First-principles data

formula, symmetry, system, method, remark, result
InSb (F-43m) at a substitutional Se doping level of 9.0×10²⁰ cm⁻³ (Sb-site dopant fraction x = 6.25%), -, "periodic array of neutral dopants, at the undoped r2SCAN+rVV10 lattice, no spin-orbit coupling", TASK on r²SCAN geometries, not checked against measurements; the Fermi level is uncertain; the sampled k-points may miss some valleys, electron Fermi energy referenced to the conduction band edge 1.175 eV
Pmc21 MgZnO2 doped with 2.6×10^21 cm^-3 Cl on O sites (6.25% substitution), -, "ordered alloy, periodic array of neutral dopants, site beside 2 Mg and 2 Zn, at the undoped r2SCAN lattice, site symmetry m, no spin-orbit coupling", LAK on r²SCAN geometries, "the same calculation in HSE06 missed its lab check; another form is close in energy, and other methods may prefer it", "optical mass for E ∥ a in the rigid-band model of the undoped crystal at matched electron density 0.587 m0; m_opt,b of the pristine host under rigid-band electron doping to the same carrier concentration 0.606 m0; conductivity effective mass along c (pristine host, rigid-band model, same electron density) 0.596 m0"
monoclinic zirconium oxide, P21/c, "pair made of a N substitutional on O and a Cl substitutional on O, charge -1, spin 1/2, on the O site with 4 Zr at a mean 2.21 Å and the O site with 3 Zr at a mean 2.09 Å, about C1 symmetry, nucleus: Zr with 6 O at 2.10 to 2.28 Å and 1 Cl at 2.42 Å, with the most spin", PBEsol on HSE06 geometries, "hardly checked against measurements for such a metal; much of the isotropic part may be the PAW potential's error; the isotropic part is numerically unsure by about 3 MHz; the orbital term is left out, and may be large; the isotropic part lacks core polarization", ⁹¹Zr Fermi contact term A_iso 35.1 MHz
reaction [CH3][N]1[SiH]2[N]([CH3])[C]12[CH3]* → cyclo[C(CH3)(NCH3)N(CH3)SiH]* on Ni(111), -, -, rev-vdW-DF2, "this method missed its lab check; it probably has a faster way to split; only an estimate, as no saddle converged; the top lies below the separated reactants or products", reaction barrier measured from the adsorbed reactant 0.77 eV; transition-state energy referenced to the vapour-phase reactant -2.84 eV
gas-phase dissociative electron attachment e⁻ + Cr(C2Me2)(CO)4 → Cr(CO)4⁻ + MeC≡CMe, -, C2Me2: 2-butyne, ωB97M-V//ωB97X-D3(BJ), not checked against measurements, "Eth (thermochemical, 0 K) 0.42 eV"
alpha-aluminium oxide, R-3c, "pair made of a vacant O site and a C substitutional on Al, net spin 0 μB at charge +1 and 1 μB at charge 0, in a metastable form at charge 0", HSE06 hybrid DFT, one charge is never the lowest (negative U); such energies were too low in their lab check, "vertical PL energy, conduction band electron captured by the defect at q = +1 1.75 eV; vertical optical ionization energy, electron to the conduction band, initial charge state 0 4.98 eV; vertical emission energy for radiative hole capture at charge state 0 3.14 eV; vertical photoionization energy for hole emission from charge state +1 6.37 eV"
HfO2, Pca21, "C on O's site next to Zr on Hf's site, charge +1, spin 1/2, on the O site with 4 Hf at a mean 2.18 Å, about C1 symmetry, nucleus: Zr with 7 O at 1.97 to 2.80 Å and 1 C at 2.25 Å, part of the defect, 2.25 Å from the atom with the most spin", HSE06 hybrid DFT, the electron may be partly the host's own, e²qQ/h (⁹¹Zr) 49.6 MHz; ηQ 0.58; spin density integrated over the atom's Voronoi cell 0.001 electrons; spin-up minus spin-down s occupation in the atom's PAW sphere -0.001 electrons; d-projected spin magnetization within the atom's PAW sphere -0.001 electrons
amorphous In-Zn oxide (In:Zn = 5:1), -, "O vacancy holding one H (charge 0; as H on metal; the missing O was bonded to 4 In; nearest metals In at 1.8 Å, In at 2.4 Å, In at 2.7 Å, In at 2.7 Å and Zn at 3.4 Å)", HSE06 on r²SCAN geometries, not checked against measurements; a learned potential made the glass; it may ionize in a larger cell; this form is never the stable one in HSE06, "rms width of the whole ESR spectrum from In, Ga and H hyperfine coupling 371.1 mT; standard deviation of the full EPR spectrum due to In, Ga and H hyperfine splittings excluding the largest-contributing nucleus 14.3 mT; participation ratio (PR) of the spin density as a fraction of a roughly 170-atom cell 0.037"
bixbyite indium sesquioxide, -, "Rh substitutional on In, charge +1, spin 1/2, on the In site with 6 O at a mean 2.18 Å, about Ci symmetry, nucleus: Rh with 6 O at 1.99 to 2.05 Å, part of the defect and with the most spin", DD-PBE0 on HSE06 geometries, -, spin density integrated over the atom's Voronoi cell 0.758 electrons
amorphous indium-gallium oxide (1:5 In:Ga), -, "O atom (bonded to 1 In and 2 Ga; 3.73 Å from the defect) at interstitial H (charge -1; as a hydroxyl; nearest metals Ga at 2.5 Å, Ga at 2.6 Å, Ga at 2.8 Å, Ga at 3.0 Å and Ga at 3.2 Å)", LAK on r²SCAN geometries, "such values missed their lab check; a learned potential made the glass; metals trap two of the electrons, and in HSE06 such forms are almost never as stable as charge +1; includes a lasting rearrangement of the glass", ¹⁷O QCC (C_Q) 4.37 MHz
pristine Pt(111), -, "F atom (in F5Mo; bonded to Mo; one of 5 alike) of the adsorbed product of the step MoF6 → MoF5* + F*, coverage 0.94 per nm²", RPBE ΔSCF on r²SCAN+rVV10 geometries, "its lab check passed, but had no case like this; the program warned about the relaxation's electronic state; the product may have lower forms; a charge-transfer final state, so the main line may lie higher", "F 1s binding energy (referenced to the Fermi level, calibrated to one measured line) 683.24 eV"
melt-quenched amorphous InGaZnO4 (quench rate 3 K/ps), -, "random O atom, defect-free", r²SCAN with half a core hole, such values missed their lab check; a learned potential made the glass, "⟨E_onset⟩ of O K-edge XAS over the 7 sites bound to 1 In and 2 Ga (σ = 0.25 Mb, 1 eV smearing, energy scale set by the measured ZnO peak) 532.40 eV; site-averaged O K-edge XANES onset energy (8 sites with 1 In, 1 Ga, and 1 Zn nearest neighbors, 0.25 Mb cross-section criterion, 1 eV broadening, energy scale aligned with the measured ZnO peak) 531.94 eV; site-averaged O K-edge XANES onset energy (4 sites with 1 In, 1 Ga, and 2 Zn nearest neighbors, 0.25 Mb cross-section criterion, 1 eV broadening, energy scale aligned with the measured ZnO peak) 532.37 eV; ⟨E_onset⟩ of O K-edge XAS over the 3 sites bound to 1 In and 3 Zn (σ = 0.25 Mb, 1 eV smearing, energy scale set by the measured ZnO peak) 531.90 eV; O K-edge NEXAFS centroid position (528 to 548 eV, broadened by 1 eV, energy axis calibrated on the experimental ZnO peak, mean of 64 absorbing sites) 538.85 eV; min E_centroid across 64 sites for O K-edge XAS (528–548 eV, 1 eV broadening, calibrated on the measured ZnO peak) 537.80 eV"
Mg_5 cluster adsorbed on Al(111), -, unreacted with the surface, DFT (PBEsol), the same calculation in r2SCAN+rVV10 missed its lab check, ΔE(upright or heaped − flat-lying) 0.43 eV
Pd at the Σ5 (310)[001] symmetric tilt grain boundary in fcc Ir, -, "substituting for Ir 1.8 Å from the boundary plane, one solute atom per 0.94 nm²", r2SCAN meta-GGA, this method missed its lab check, segregation energy relative to a substitutional site in bulk Ir (negative = favorable segregation) -0.04 eV
the gas-phase ligand exchange Zr(N(CH3)2)4 + Zn(C2H5)2 → Zr(N(CH3)2)3(C2H5) + Zn(N(CH3)2)(C2H5), -, -, collision-limit rate theory on r²SCAN-D4//ωB97X-D3(BJ), "not checked against measurements; no saddle was found, and the real rate may be far lower", log10 of an upper bound on the high-pressure-limit rate coefficient in cm³ molecule⁻¹ s⁻¹ at 100 °C -18.7; log10 of an upper bound on the high-pressure-limit rate coefficient in cm³ molecule⁻¹ s⁻¹ at 200 °C -16.6; log10 of an upper bound on the high-pressure-limit rate coefficient in cm³ molecule⁻¹ s⁻¹ at 300 °C -15.1; log10 of an upper bound on the high-pressure-limit rate coefficient in cm³ molecule⁻¹ s⁻¹ at 400 °C -14.1
wurtzite AlN, P63mc, "Zn on Al's site next to interstitial H, net spin 0 μB at charge 0 and 1 μB at charge -1, in a metastable form at charge 0", HSE06 hybrid DFT, one charge is never the lowest (negative U); from an extrapolated curve; such values missed their lab check, "E_rel (q = -1, from the q = 0 geometry) 3.50 eV"